Simulation summary

| formula | symmetry | theory | remark | formation energy from the elements [eV/atom] |
|---|---|---|---|---|
| Au-Cu-Zn-Al compound AuCuZnAl | F-43m | PET-OMat-S (machine-learned potential) | - | -0.20 |
| ordered Zn0.5Hg0.5Se0.25Te0.75 | Pmm2 | DFT-LDA | - | -0.28 |
| SrCuBi | P-6m2 | DFT (PBEsol) | - | -0.50 |
| Ga5PBi2Sb2 | R3m | r²SCAN+rVV10+SOC | doubtful: it includes the strain energy of another functional's geometry | -0.10 |
| Sn2Bi2TeS4 | Cm | DFT-LDA | - | -0.34 |
| Ta-W-Mo compound TaW4Mo | P-3m1 | DFT (PBEsol) | - | -0.08 |
| zirconium copper phosphide Zr2CuP | Amm2 | AM05 | - | -0.91 |
| sodium scandium hydride NaScH4 | Cmcm | r²SCAN+D3(BJ) | - | -0.27 |
| zirconium aluminum silicide Zr2AlSi2 | Immm | DFT (PBEsol) | - | -0.82 |
| ruthenium titanium molybdenum silicide Ru2TiMoSi4 | Pm | HSE06 hybrid DFT | doubtful: it includes the strain energy of another functional's geometry | -0.54 |
| CsTiO6Br | P312 | r²SCAN+D3(BJ) | - | -1.23 |
| In5P2Bi3 | I-4m2 | MACE-MPA-0 (machine-learned potential) | - | -0.03 |
| Mg-Ni-Au compound Mg2NiAu4 | I4/mmm | DFT (PBEsol) | - | -0.34 |
| Y3Au2Ge | P4/mmm | PET-MAD-S 1.6 (machine-learned potential) | - | -0.85 |
| ordered PbCdS0.5Se1.5 | Pm | DFT-LDA | doubtful: it includes the strain energy of another functional's geometry | -0.51 |
| Ta-Ni compound TaNi5 | Cmmm | HSE06 hybrid DFT | - | -0.12 |